Calculations on the (110) face of Mn2Pd3 in I4/mmm, #139 with r2SCAN yield a specific surface energy of 1.67 J/m².